Computed values

clean W(110), reaction [CH2O]* + Mo(cht)(CO)3 → [CH2O]Mo(cht)(CO)2* + CO (Mo(cht)(CO)3 = tricarbonyl(cycloheptatriene)molybdenum) at a full inhibitor layer of trimethoxy(propyl)silane (bound by Si(nPr)(OMe)3 → SiC5H13O2* + CH2O* + ½ H2; 2.0 per nm²), 1.48 nm² surface unit cell / rev-vdW-DF2//r2SCAN+rVV10 (remark: not checked against measurements; from a constrained structure, not a true saddle; the constraint may raise the top) / transition-state energy (relative to the separated reactants) 1.74 eV / activation barrier (from the adsorbed state) 2.52 eV
a-Al2O3 with a surface OH coverage of 7.2 per nm², reaction W(CO)6 → W(CO)5* + CO, 1.11 nm² surface unit cell / ωB97M-V//r2SCAN+rVV10 (remark: r2SCAN+rVV10 missed its lab check on barriers; one patch of a glass that a learned potential made; other bonds change too; the slab has a lower form) / transition-state energy (relative to the separated reactants) 0.58 eV
clean Ru(0001), reaction HfCp(NMe2)3 → C11H22HfN3* + H* (by C-H scission; HfCp(NMe2)3 = (cyclopentadienyl)tris(dimethylamido)hafnium) at a full inhibitor layer of pyridine (bound by pyridine → pyridine*; 2.5 per nm²), less one molecule per cell,, 1.57 nm² surface unit cell / r2SCAN+rVV10 (remark: not checked against measurements) / transition-state energy (relative to the separated reactants) -1.40 eV / activation barrier (from the adsorbed state) 0.58 eV / shift of the transition-state energy by the inhibitor (inhibited less uninhibited surface, each at its best site) 1.66 eV / reaction energy (from the separated reactants to the adsorbed products) -2.26 eV
a-SiO2 with a surface OH coverage of 4.1 per nm², reaction O-[C3H9Si]* + Hf(MeCp)2Me(OMe) → O-Hf(MeCp)2(OMe)* + [C3H9Si]Me (Hf(MeCp)2Me(OMe) = methoxo(methyl)bis(methylcyclopentadienyl)hafnium) at a full inhibitor layer of (dimethylamino)trimethylsilane (bound by SiMe3(NMe2) + H* → SiC3H9* + C2H7N; 2.8 per nm²), less one molecule per cell,, 1.45 nm² surface unit cell / ωB97M-V//r2SCAN+rVV10 (remark: not checked against measurements; an unconfirmed saddle; one patch of a glass that a learned potential made; the slab has a lower form) / transition-state energy (relative to the separated reactants) 1.34 eV / activation barrier (from the adsorbed state) 2.48 eV
amorphous HfO2 with 6.7 OH per nm², reaction [C4H9S]* + Hf(MeCp)2Me2 → Me* + [C4H9S]Hf(MeCp)2Me (Hf(MeCp)2Me2 = dimethylbis(methylcyclopentadienyl)hafnium) at a full inhibitor layer of butanethiol (bound by BuSH + OH* → C4H9S* + H2O; 3.3 per nm²), less one molecule per cell,, 1.19 nm² cell / HSE06-D3(BJ)//r2SCAN+rVV10 (remark: not checked against measurements; one patch of a glass that a learned potential made) / transition-state energy (relative to the separated reactants) 0.31 eV / activation barrier (from the adsorbed state) 1.30 eV / reaction energy (from the separated reactants to the adsorbed products) 0.23 eV / reaction energy (from the separated reactants to the separated products) 1.73 eV
a-Si3N4 with 4.3 NH2/nm² and 4.3 NH/nm², reaction N-H* + Ru(EtCp)2 → N-Ru(EtCp)* + EtCpH (Ru(EtCp)2 = bis(ethylcyclopentadienyl)ruthenium) at a full inhibitor layer of HCOOH (bound by HCOOH + NH2* → CHO2* + NH3; 4.3 per nm²), 1.16 nm² surface unit cell / r2SCAN+rVV10 (remark: not checked against measurements; its edge-sharing tetrahedra may be unusually reactive; one patch of a glass that a learned potential made; the slab has a lower form) / transition-state energy (relative to the separated reactants) 1.88 eV / activation barrier (from the adsorbed state) 2.98 eV / shift of the transition-state energy by the inhibitor (inhibited less uninhibited surface, each at its best site) 0.27 eV / reaction energy (from the separated reactants to the adsorbed products) 0.85 eV / reaction energy (from the separated reactants to the separated products) 2.30 eV